Computed values

1. Pb₂P₂Se₆ (lead selenohypodiphosphate) (space group R3̄, no. 148), temperature: 300: r²SCAN+rVV10 largest eigenvalue of κ_lat (r2SCAN, phonon BTE, T = 300 K) 0.91 W m⁻¹ K⁻¹, isotopically pure average lattice thermal conductivity at 300 K (r2SCAN, BTE) 0.76 W m⁻¹ K⁻¹, r2SCAN BTE 4ph share of heat-carrying phonon scattering at T = 300 K 10.2 %, κ-weighted median phonon MFP (r2SCAN, BTE, 300 K) 19.0 nm, r2SCAN phonon thermal conductivity in the a direction at 300 K from Boltzmann transport theory 0.91 W m⁻¹ K⁻¹, lattice thermal cond. κ_latt ∥ b (T = 300 K, r2SCAN, Boltzmann eq.) 0.91 W m⁻¹ K⁻¹
2. NaLi₃Cu₂Sn₂ (space group I4̄2d, no. 122): r²SCAN width of the transparency window above the lowest plasmon 0.42 eV, bandwidth of hyperbolic dispersion 0.00 eV, C*ab 63, L* value 51, a* (redness/greenness) 60, CIELAB b* -19
3. YPdGeSi (space group Cmcm, no. 63): r²SCAN+rVV10 degree of current spin polarization (negative when minority-spin dominated) 0.00 %, vF (rms) 7.39 10⁵ m/s, ħω_p (minimum over directions) 2.65 eV, ρλ product 16.9 10⁻¹⁶ Ω m², ρλ along the best axis 12.7 10⁻¹⁶ Ω m², resistivity × electron MFP, worst axis 47.9 10⁻¹⁶ Ω m²
4. BaSe3 (space group P-421m), temperature: 600, bands: hse06, carriers: electrons, doping: 19: strained cells' levels (r²SCAN, without spin-orbit coupling) electron deformation potential 0.5 eV